| Compound | Symmetry | Method | Valence spin splitting [meV] | Valence spin splitting coefficient α [eV Å] | Conduction spin splitting [meV] | Conduction spin splitting coefficient α [eV Å] |
|---|---|---|---|---|---|---|
| C16H18CdN12O2S2 | P-1 | r²SCAN+SOC | 0.00 | 0.00 | 0.00 | 0.00 |
| CuHgSeCl | Pbam | r²SCAN+SOC | 0.00 | 0.00 | 0.00 | 0.00 |
| Na2TeCl6 | R-3 | r²SCAN+SOC | 0.00 | 0.00 | 0.00 | 0.00 |
| 2H-MoS2 | P63/mmc | r²SCAN+SOC | 0.00 | 0.00 | 0.00 | 0.00 |
| RaMgCr2O8 | P-3m1 | r²SCAN+SOC | 0.00 | 0.00 | 0.00 | 0.00 |
| C10H10N2S6 | P-1 | r²SCAN+SOC | 0.00 | 0.00 | 0.00 | 0.00 |
| SnCO3 | Pnma | r²SCAN+SOC | 0.00 | 0.00 | 0.00 | 0.00 |
| BaMg2N2 | P-3m1 | r²SCAN+SOC | 0.00 | 0.00 | 0.00 | 0.00 |
| La2ZrTe5 | Pnma | r²SCAN+SOC | 0.00 | 0.00 | 0.00 | 0.00 |
| Cs4Ca3F10 | I4/mmm | r²SCAN+SOC | 0.00 | 0.00 | 0.00 | 0.00 |
| SrMgAsI | R-3m | r²SCAN+SOC | 0.00 | 0.00 | 0.00 | 0.00 |
| C4H14Ga2N2Se5 | C2/c | r²SCAN+SOC | 0.00 | 0.00 | 0.00 | 0.00 |